Calculated properties

Compound & Case & Method & Remark & Hirshfeld magnetic moment of Cs [μB] & net magnetic moment (spin) [μB] \\
\hline
single Cs atom on unsupported graphene with a 5-7-7-5 Stone-Wales defect & at its final position after adsorption & r2SCAN+rVV10 & the atom heals the defect; the spin state depends on the k-mesh & 0.00 & 0 \\